Calculated properties

When a (101)-oriented surface of As2 Mn1 (space group Pnnm) is calculated with r2SCAN meta-GGA, the E<sub>vac</sub> − E<sub>F</sub> is 4.96 eV.
We ran r2SCAN meta-GGA on C1 Lu5 Si3 (space group P6<sub>3</sub>/mcm) and found that its E<sub>f</sub> is -0.72 eV/atom.
When a (100)-oriented surface of manganese silicon nitride (space group Pna2<sub>1</sub>) (slab: large) is calculated with the study of adsorption in HSE06+D4 (starting from r2SCAN's structures), the adsorption energy of hydrogen from HSE06 with the D4 dispersion correction is -0.68 eV.
We ran G₀W₀@r2SCAN (with r2SCAN's spin-orbit coupling added) on Al1 In2 N3 (space group Cmc2<sub>1</sub>) and found that its calculated E<sub>g</sub>^dir (G0W0+SOC) is 2.20 eV and its smallest vertical gap minus band gap by single-shot GW including spin-orbit effects is 0.00 eV.
When a (001)-oriented surface of Sn1 Te3 (space group P4/mmm) is calculated with r2SCAN+rVV10, the surface energy γ is 0.32 J m-2.
We ran HSE06 hybrid DFT on O4 Th1 Ti1 (space group I4<sub>1</sub>/amd) and found that its calculated minimum direct band gap is 5.73 eV and its calculated electronic band gap E<sub>g</sub> with SOC included is 5.41 eV.
When cadmium metaarsenate (space group P6<sub>3</sub>/mcm) is calculated with r2SCAN+rVV10, the E<sub>f</sub> is -1.46 eV/atom.
We ran HSE06, as a correction to r2SCAN+rVV10 on a (100)-oriented surface of F3 Pb1 (space group Pmn2<sub>1</sub>) and found that its HSE06 ionization potential is 9.34 eV and its HSE06 electron affinity of the most stable surface is 6.20 eV.
When lanthanum oxytelluride (space group I4/mmm) is calculated with BEEF-vdW, the ρ<sub>calc</sub> is 6.35 g cm⁻³.
We ran r2SCAN meta-GGA on Mg2 Mo3 N10 Si2 Ta2 (space group R3m) and found that its calculated E<sub>g</sub> is 0.00 eV.
We ran the study of a defect (r2SCAN, against HSE06's band edges) on H<sub>i</sub> in Al3 Ca3 Ge2 O14 Ta1 (space group P321) and found that its ΔH<sub>f</sub> of the defect at E<sub>F</sub> = E<sub>VBM</sub> + E<sub>g</sub>/2 in its most favorable growth limit is 0.57 eV.
We ran r2SCAN meta-GGA on Au1 La2 Rb3 S4 (space group P2<sub>1</sub>/m) and found that its E<sub>f</sub> is -1.79 eV/atom.
When Cl8 Cu1 Li7 (space group Fm-3m) is calculated with r2SCAN meta-GGA, the self-trapping energy E<sub>ST</sub> of a hole is 0.76 eV and the hole polaron level above the VBM is 1.67 eV.
When Al1 Ge2 Te3 Zr3 (space group Pmm2) is calculated with r2SCAN+rVV10, the E<sub>f</sub> is -0.88 eV/atom.
When RuTeSe (space group Pbca) is calculated with r2SCAN meta-GGA, the ρ<sub>calc</sub> is 8.36 g cm⁻³, the decomposition energy ΔE<sub>d</sub> (compound minus competing phases) is 43 meV/atom and the atomization energy per atom is 4.12 eV/atom.
When Ag1 Au13 Cu8 Pd2 (space group P4mm) is calculated with r2SCAN meta-GGA, the E<sub>f</sub> is -0.08 eV/atom.
When Al1 Ca1 Ga1 Te4 (space group I-4) is calculated with r2SCAN+rVV10, the E<sub>f</sub> is -0.80 eV/atom.
When Ba1 La1 N4 Ti2 (space group P4/nmm) is calculated with r2SCAN meta-GGA, the net magnetic moment μ is 0.00 μ_B/atom.
When a (001)-oriented surface of Ba2 Hf1 O4 (space group I4/mmm) is calculated with DFT (PBEsol), the IP is 3.82 eV.
When V<sub>Ga</sub><sup>0</sup> in ordered In<sub>0.5</sub>Ga<sub>0.5</sub>N (space group I-42d) (Ga-rich limit) is calculated with r2SCAN meta-GGA, the formation energy E<sub>f</sub> is 7.18 eV.
When B1 Pd6 Y2 (space group R-3m) is calculated with r2SCAN meta-GGA, the cell volume per atom is 16.2 Å³/atom.
When Al2 B2 Si1 (space group P6<sub>3</sub>cm) is calculated with r2SCAN meta-GGA, the net magnetic moment μ is 0.00 μ_B/atom.
When KZr10O2N9 (space group P-3m1) is calculated with r2SCAN meta-GGA, the Wulff area fraction of the main facet family is 57 %, the E<sub>form</sub> (5 nm NP) is -1.943 eV/atom and the particle sphericity from the Wulff construction is 0.75.
We ran r2SCAN meta-GGA on NaTi2W2N5 (space group R-3m) and found that its Wulff area fraction of the main facet family is 34 %, its elongation of the Wulff polyhedron is 1, its particle sphericity from the Wulff construction is 0.91 and its E<sub>form</sub> (5 nm NP) is -0.981 eV/atom.
We ran HSE06 hybrid DFT on NaLiBi2O6 (space group P21/c) and found that its calculated minimum direct band gap is 1.36 eV, its calculated electronic band gap E<sub>g</sub> with SOC included is 1.39 eV, its ρ<sub>calc</sub> is 7.26 g cm⁻³ and its decomposition energy ΔE<sub>d</sub> (compound minus competing phases) is 78 meV/atom.
When the (100) surface of Rb13NaMgGe16 (space group P21/c) is calculated with r2SCAN meta-GGA, the surface energy γ is 0.25 J m-2.
When MgPt2O4(OH)F (space group P63/m) is calculated with r2SCAN meta-GGA, the shear modulus μ is 25 GPa and the elastic modulus is 64 GPa.
We ran HSE06 hybrid DFT on Cu4GeSiS6 (space group Pc) and found that its cell volume per atom is 18.2 Å³/atom.
We ran HSE06 hybrid DFT on Cu2 Pb1 S4 Si1 (space group I-42m) and found that its E<sub>f</sub> is -0.56 eV/atom.
We ran r2SCAN+U on Cu5 F2 Li1 Na4 O6 (space group P2<sub>1</sub>/m) and found that its cell volume per atom is 11.3 Å³/atom.
When BaNi2P4 (space group Immm) is calculated with r2SCAN meta-GGA, the shear modulus μ is 55 GPa and the elastic modulus is 142 GPa.
We ran HSE06 hybrid DFT on Cu1 Ga1 S4 Sr1 Zn1 (space group I-4) and found that its calculated E<sub>g</sub> is 2.16 eV.